[r2SCAN+rVV10] wurtz-stannite Cu2CdSiS4(110)/rhombohedral RbYS2(10-11) interface: W_sep = 0.547 J m⁻², shortest interatomic distance across the interface = 2.26 angstrom, interface dipole Δ = 1.44 eV
[r2SCAN+rVV10] trigonal MgCl2(0001)/cubic KHgF3(100) interface, fit 2: W_sep = 0.265 J m⁻², shortest interatomic distance across the interface = 2.94 angstrom, interface dipole Δ = -0.545 eV
[r2SCAN+rVV10] cubic TiN(100)/half-Heusler LiZnP(110) interface (remark: this method failed a lab check: work of separation): W_sep = 0.791 J m⁻²
[r2SCAN+rVV10] rock-salt KF(100)/orthorhombic CsS(101) interface: W_sep = 0.252 J m⁻², shortest interatomic distance across the interface = 2.80 angstrom, interface dipole Δ = 0.653 eV
[r2SCAN+rVV10] cubic NaF(100)/rhombohedral InGaZnO4(11-20) interface: W_sep = 0.700 J m⁻², shortest interatomic distance across the interface = 2.13 angstrom, interface dipole Δ = -1.90 eV
[r2SCAN+rVV10] orthorhombic CaAg(001)/cubic BAs(110) interface (remark: this method failed a lab check: work of separation): W_sep = 1.61 J m⁻²
[r2SCAN+rVV10] hexagonal AlN(11-20)/orthorhombic Na2PtO2(001) interface, fit 3: W_sep = 1.14 J m⁻², shortest interatomic distance across the interface = 1.91 angstrom, interface dipole Δ = 2.76 eV
[r2SCAN+rVV10] δ-Ni2Si(001)/rhombohedral ZrCl2(0001) interface (remark: this method failed a lab check: work of separation): W_sep = 0.387 J m⁻²
[r2SCAN+rVV10] Fm-3m SrCl2(111) on R-3m Bi2Te3(0001): W_sep = 0.172 J m⁻², shortest interatomic distance across the interface = 3.51 angstrom, interface dipole Δ = 0.103 eV
[r2SCAN+rVV10] cubic LiCl(100)/tetragonal HgCdTe2(100) [zincblende (110)] interface: W_sep = 0.173 J m⁻², shortest interatomic distance across the interface = 3.18 angstrom, interface dipole Δ = 0.0691 eV
[r2SCAN+rVV10] rhombohedral Al2O3(0001)/hexagonal WS2(0001) interface: W_sep = 0.431 J m⁻², shortest interatomic distance across the interface = 2.81 angstrom, interface dipole Δ = 0.640 eV
[r2SCAN+rVV10] Fm-3m Al(100) on Ima2 Ba2In2O5(100) (remark: this method failed a lab check: work of separation): W_sep = 3.00 J m⁻²
[r2SCAN+rVV10] tetragonal Mo5Si3(101)/tetragonal NbPd3(112) interface: W_sep = 4.21 J m⁻², shortest interatomic distance across the interface = 2.48 angstrom, V_CPD = -0.443 eV
[r2SCAN+rVV10] rhombohedral PtTe(0001)/hexagonal AlN(10-10) interface (remark: this method failed a lab check: work of separation): W_sep = 0.646 J m⁻²
[r2SCAN+rVV10] Fm-3m PbTe(111) on P-3m1 La2O2S(0001): W_sep = 0.327 J m⁻², shortest interatomic distance across the interface = 2.53 angstrom, interface dipole Δ = 0.545 eV
[r2SCAN+rVV10] perovskite CaSnO3(001)/tetragonal CuInSe2(110) interface: W_sep = 1.19 J m⁻², shortest interatomic distance across the interface = 2.11 angstrom, interface dipole Δ = -0.779 eV
[r2SCAN+rVV10] tetragonal ZnGeAs2(110)/orthorhombic Sr2Ta2O7(010) interface: W_sep = 0.685 J m⁻², shortest interatomic distance across the interface = 2.02 angstrom, interface dipole Δ = 1.43 eV
[r2SCAN+rVV10] c-BN(110)/monoclinic SrNb2O6(010) interface: W_sep = 1.39 J m⁻², shortest interatomic distance across the interface = 1.46 angstrom, interface dipole Δ = 1.89 eV
[r2SCAN+rVV10] cubic ZnSe(110)/cubic IrP3(110) interface: W_sep = 1.27 J m⁻², shortest interatomic distance across the interface = 2.34 angstrom, interface dipole Δ = 0.521 eV
[r2SCAN+rVV10] trigonal CaI2(0001)/trigonal CaMg2Sb2(0001) interface: W_sep = 0.245 J m⁻², shortest interatomic distance across the interface = 3.20 angstrom, interface dipole Δ = -0.897 eV
[r2SCAN+rVV10] cubic LaS(100)/cubic Yb(100) interface: W_sep = 1.00 J m⁻², shortest interatomic distance across the interface = 2.82 angstrom
[r2SCAN+rVV10] Fm-3m Al(111) on P4/mmm MnAl(201), fit 4: W_sep = 2.83 J m⁻², shortest interatomic distance across the interface = 2.54 angstrom, V_CPD = -0.0829 eV
[r2SCAN+rVV10] cubic SrF2(110)/zircon-type CaCrO4(101) interface, fit 3: W_sep = 0.959 J m⁻², shortest interatomic distance across the interface = 2.29 angstrom, interface dipole Δ = -0.210 eV
[r2SCAN+rVV10] cubic SrF2(111)/trigonal La2O2Se(0001) interface, fit 2: W_sep = 0.642 J m⁻², shortest interatomic distance across the interface = 2.42 angstrom, interface dipole Δ = -0.221 eV